compound, space group, case, functional, remark, result
V3Mo3Sn2, R32, "neutral Mo-on-Sn antisite, 32-atom cell, from the pure elements", HSE06, doubtful: it includes the strain energy of another functional's geometry, formation energy 0.68 eV
Zr₁₀AlSnSb₄, "I422, no. 97", "Cd_Sb center, 25% Cd", HSE06, -, density of states within about 0.4 eV of the Fermi level 0.593 states/eV per atom
PuOBr, "P4/nmm, no. 129", "(100) surface, 6.1 Å film", optPBE-vdW, doubtful, work function 3.58 eV
Hf₂NiSi₃, "Fmmm, no. 69", "Sn_Si center (site 1 of 2), 1 in 18", r²SCAN+SOC, doubtful: it includes the strain energy of another functional's geometry, substitution energy 2.28 eV
Sc₂C, "P3̄m1, no. 164", "Si_C center, 1 in 9", HSE12, -, density of states within about 0.4 eV of the Fermi level 0.507 states/eV per atom
CaO₂, "Immm, no. 71", "(001) surface, 9.1 Å film", r2SCAN, -, surface energy 0.84 J/m2
B-Ta₂O₅, -, "(110) surface, 9.1 Å film", PBEsol, -, ionization energy 6.69 eV
Cs4PtO4, C2/m, "(010) surface, 13.2 Å film", SG4, -, calculated band gap 0.00 eV